DFT results

## tetragonal Ba2Pt3PdZn4 in P-4m2, tetragonal, neutral Zn-site vacancy (site 1 of 3), 30-atom supercell, elemental reference states
HSE06 results
remark: doubtful: it includes the strain energy of another functional's geometry
E_f: 1.34 eV

## SrCaI4 in P2/m, sheet, 2 layers
HISS+SOC results
computed band gap: 5.02 eV

## rhombohedral KLi2AsBr6(11-20) in R-3, rhombohedral, 13.4-Å-thick slab
r2SCAN results
remark: doubtful: it includes the strain energy of another functional's geometry
E_surf: 0.16 J m-2

## TaB in Cmcm, Cl substituting for B, 7.14% Cl
r2SCAN results
D(E) averaged from about 0.4 eV below to about 0.4 eV above EF: 0.277 states/eV per atom

## SmBi2O4Br in P4/mmm, neutral H interstitial, 32-atom cell
PBEsol results
D(E) averaged from about 0.4 eV below to about 0.4 eV above EF: 0.727 states/eV per atom
spin polarization around the Fermi energy: 97.53 %
M_tot per cell: 20.86 μ_B
highest spin magnetic moment among all atomic sites: 5.104 μ_B

## Pd9Sn2Bi in P4/mmm, Pb substituting for Sn, 1 in 4
r2SCAN+SOC results
D(E) averaged from about 0.4 eV below to about 0.4 eV above EF: 0.342 states/eV per atom

## trigonal BaPtTeO6(11-20) in P312, trigonal, 10.5-Å-thick slab
optPBE-vdW results
remark: doubtful: the cells may differ in a second way, such as a distortion that only some of them made, so their differences needn't come from the stated change
ionisation energy: 5.67 eV

## CaMgPt2Al in I-4m2
r2SCAN results
average volume per atom: 19.5 Å³/atom

## trigonal HfNiCuIn in P-3m1, trigonal, neutral Ni antisite on the Cu site, 32-atom supercell, elemental reference states
PBEsol results
E_f: -0.39 eV

## tetragonal Pd5InSb in P4/mmm, tetragonal, Zn substitutional on Pd (12-fold site), 1/20 substitution
HSE06 results
D(E) averaged from about 0.4 eV below to about 0.4 eV above EF: 0.257 states/eV per atom

## tetragonal Ba2TaS2Se2 in I4/mmm, tetragonal
PET-MAD-S 1.6 (machine-learned potential) results
E_f: -1.91 eV atom⁻¹

## monoclinic CoNi4Si10 in C2/m, monoclinic, Sb substitutional on Si (site 1 of 5), 1/30 substitution
HSE06 results
substitution energy: 2.08 eV